Computed values

1. copper metasilicate (space group Pmma), Si 2p3/2: HSE binding energy E_B (E_VBM = 0) 99.70 eV
2. potassium indium oxide (KInO) (space group C2/m), In 3d, reference: indium, in space group 139: r²SCAN binding energy E_B (E_VBM = 0) 444.33 eV, core-level binding energy shift 0.43 eV, initial-state shift -0.78 eV, final-state contribution to the core-level shift 1.21 eV
3. potassium lead fluoride (K4PbF6) (space group R-3c), K 2p, reference: potassium, in space group 229: r²SCAN binding energy E_B (E_VBM = 0) 292.08 eV, core-level binding energy shift -2.52 eV, initial-state shift -4.53 eV, final-state contribution to the core-level shift 2.02 eV
4. Mg2SnGeP4 (space group I-4), Mg 2p3/2: HSE binding energy E_B (E_VBM = 0) 48.85 eV